Computed values

Calculations on the point defect Bi(Sn) in ZrRhSn (P-62c) (1 in 12) with HSE12s yield a density of states within about 0.4 eV of the Fermi energy of 0.280 states/eV per atom.

Calculations on a MnGaB(110) slab (Cmmm) (8.3 Å film) with HSEsol yield a calculated band-gap energy of 0.00 eV.